{"compound": "Rh4Ru", "space_group": "#12", "system": "neutral O interstitial defect, 30-atom cell, Rh-rich growth conditions", "method": "MACE-MPA-0 (machine-learned potential)", "formation energy [eV]": 1.47}
{"compound": "Ti5MoCu2", "space_group": "I4/mmm", "system": "neutral Ti vacancy (next to 2 Cu, 4 Mo and 8 Ti), 32-atom cell, from the pure elements", "method": "PET-OMat-S (machine-learned potential)", "formation energy [eV]": 1.24}